Computed values

## orthorhombic W₂MoVO₈ (Cmm2)
HSE06 results
calculated energy band gap: 0.00 eV

## tetragonal Sr₄SbAsBr₂ (I-4m2)
r2SCANh results
calculated energy band gap: 1.93 eV

## Ti2Pd2Sn (R-3m), (0001) surface, 14.2 Å film
vdW-DF results
calculated energy band gap: 0.00 eV

## (100)-oriented tetragonal LaCoBC surface (P4/nmm), 9.3 Å thin film
HISS results
calculated energy band gap: 0.00 eV

## (100)-oriented tetragonal LaRhAgGa₂ surface (P4/nmm), 6.5 Å thin film
HSE06 results
calculated energy band gap: 0.00 eV

## (001)-oriented Gd2S3-type Y₂O₃ surface, 19.2 Å thin film
HSE06 results
calculated energy band gap: 3.65 eV
observed: bulk Y2O3 (Ia-3): band gap = 5.6 eV (approximate value)

## (110)-oriented tetragonal AgCu surface (P4/mmm), 6.1 Å thin film
vdW-DF-C09 results
calculated energy band gap: 0.00 eV

## MgRuO4 (P2/c), (001) surface, 12.6 Å film
HSE06 results
remark: doubtful
calculated energy band gap: 0.40 eV

## (010)-oriented monoclinic Ti₄CoAl₃ surface (Cm), 6.0 Å thin film
PBEsol results
calculated energy band gap: 0.00 eV

## (110)-oriented cubic CsVCl₆ surface (F-43m), 14.2 Å thin film
PBEsol results
calculated energy band gap: 0.88 eV

## Ti4AuInC2 (P-6m2), (11-20) surface, 6.1 Å film
HSE06 results
calculated energy band gap: 0.00 eV

## Al2O3 (Cmc21), (100) surface, 14.6 Å film
PBEsol results
calculated energy band gap: 1.98 eV
observed: bulk Al2O3 (phase not stated): band gap = 8.8 eV (direct)

## InAl3P2As2 (Cm), (010) surface, 8.0 Å film
r2SCAN+D3(BJ) results
calculated energy band gap: 1.64 eV

## (11-20)-oriented hexagonal BaIr surface (P6₃/mmc), 7.9 Å thin film
BEEF-vdW results
calculated energy band gap: 0.00 eV

## monoclinic Sr₂Zr₃O₈ (C2/m)
LDA results
calculated energy band gap: 3.82 eV

## (010)-oriented orthorhombic ordered Mg₀.₅Zn₀.₅Te surface (Pna2₁), 8.9 Å thin film
HISS results
calculated energy band gap: 3.58 eV

## HfZrAg (P4/mmm)
vdW-DF-cx results
calculated energy band gap: 0.00 eV

## (110)-oriented tetragonal MgYPt₂ surface (P4/mmm), 9.8 Å thin film
PBEsol results
calculated energy band gap: 0.00 eV

## (001)-oriented monoclinic ZrSnO₄ surface (C2/c), 3.8 Å thin film
PBEsol results
calculated energy band gap: 2.71 eV

## ZrNbSe4 (P2/m)
v2-sregTM results
calculated energy band gap: 0.00 eV

## monoclinic Zr₂PtGe (P2₁/m)
HSE06 results
calculated energy band gap: 0.00 eV

## RuRhCo2Ni (Cm)
WC results
calculated energy band gap: 0.00 eV

## WFePt2 (P4/mmm), (110) surface, 7.7 Å film
HSE06 results
calculated energy band gap: 0.00 eV

## rhombohedral CsClF₆ (R-3)
GW (G₀W₀@HSE06) results
calculated energy band gap: 7.21 eV